Computed values

When the reaction SiClF2* → SiClF* + F* on Si/Ti-terminated Ti5Si3(0001) is calculated with harmonic transition-state theory on RPBE//rev-vdW-DF2 (remark: the program warned about an electronic state; no saddle was found on the path), the log10(kf/s⁻¹) at 200 °C is 8.5, the log10(kf/s⁻¹) at 300 °C is 9.5, the log10(kf/s⁻¹) at 400 °C is 10.2 and the base-10 logarithm of the per-site reverse rate constant in s⁻¹ at 300 °C and unit coverages is 3.6. We ran TASK on interstitial H near the polar-face SiO2/4H-SiC interfaces, model 3 (4.7 Å into the 4H-SiC from interface 2, the C face, (000-1), of 4H-SiC against SiO2, bonded to 1 C at charge +1, bonded to 3 Si at charge -1) (remark: one site in one model; a metastable level in HSE06; the same calculation in HSE06 missed its lab check) and found that its (+1/0) charge transition level above the VBM of 4H-SiC is 2.23 eV and its (0/-1) charge transition level above the VBM of 4H-SiC is 0.87 eV. We ran DD-PBE0 on HSE06 geometries on Hg_Ge in rutile germanium dioxide (P4_2/mnm, No. 136) (charge -1, spin 1/2, about D2h symmetry, nucleus: O with 2 Ge at 1.83 to 1.85 Å and 1 Hg at 2.09 Å, 2.09 Å from the atom with the most spin, mean of 4 alike) and found that its isotropic ¹⁷O hyperfine constant A_iso is -60.3 MHz, its axial component of the ¹⁷O hyperfine tensor, (A∥ − A_iso)/2 is -28.4 MHz, its electric quadrupole interaction constant eQV_zz/h of O-17 is 8.67 MHz and its N↑ − N↓ in the atom's Voronoi cell is 0.162 electrons. When an ordered monolayer of the carboxylic acid C12H25NO2 (R-COOH → RCOO* + ½ H2, R = 11-aminoundecyl) on clean Co(0001) (packing density 4.76 molecules/nm², 1 per supercell) is calculated with rev-vdW-DF2 (remark: not checked against measurements; uncertain by about 0.2 μB), the adsorption-induced change in the spin magnetic moment of the ferromagnetic slab is 0.0 μB per molecule. When an In atom (bonded to 6 O; 3.65 Å from the defect) at an O vacancy (charge 0; the missing O was bonded to 3 Ga; nearest metals Ga at 1.5 Å, Ga at 1.8 Å, Ga at 2.4 Å, Ga at 2.9 Å and In at 3.6 Å) in amorphous InGaO_x (In/Ga = 1/5) is calculated with LAK on r²SCAN geometries (remark: such values missed their lab check, which had only other elements; a learned potential made the glass), the ¹¹⁵In quadrupolar coupling constant C_Q is -123 MHz. We ran ωB97X-D3(BJ) on vapor-phase HCOOH addition to MoOCl4 producing Mo(HCOO)(OH)Cl4 and found that its entropy change from separated reactants to the transition state on the singlet potential energy surface at 298 K and 1 bar is -165.6 J/(mol K) and its ΔZPE‡ (singlet, relative to separated reactants) is -1.3 kJ mol⁻¹. When the etch step *Ta + *OH + HF(g) → *Ta-F + H2O(g) (HF turning OH into H2O) on amorphous Ta2O5 with a surface OH density of 4.7 nm⁻² (initial Ta coordination: O at 1.90, O at 1.90, O at 1.90, O at 2.04, O at 2.09, O at 2.10 Å, lateral cell area 1.27 nm²) is calculated with rev-vdW-DF2//r²SCAN+rVV10 (remark: not checked against measurements; a better way to the gas may need less; one patch of a glass that a learned potential made; the surface is metastable, as it has a lower form), the desorption energy of the gas-phase product is 1.16 eV. We ran r²SCAN on ruthenium monosilicide (Pm-3m, No. 221) ([110] compression with full transverse and shear relaxation) (remark: run without spin, though a magnetic state lies lower at the highest stress) and found that its length of the most stretched Ru–Ru bond at 0% compressive strain is 2.913 Å, its length of the most stretched Ru–Ru bond at 0.8% compressive strain is 2.916 Å, its length of the most stretched Ru–Ru bond at 2% compressive strain is 2.921 Å, its length of the most stretched Ru–Ru bond at 4% compressive strain is 2.934 Å, its length of the most stretched Ru–Ru bond at 6% compressive strain is 2.951 Å and its length of the most stretched Ru–Ru bond at 8% compressive strain is 2.971 Å.